Calculated properties

Bi5Sb3Te3Se3 (Cm) was studied in DFT (PBE), where its ΔH$_{mix}$ relative to Bi$_{8}$Te$_{3}$Se$_{3}$ (C2/m) and Sb$_{8}$Te$_{3}$Se$_{3}$ (C2/m) equals 14.28 meV per atom.